First-principles data

r²SCAN+rVV10 predicts that Cr2RhVS6 (R-3) has a net magnetization of 0.0 μB per atom.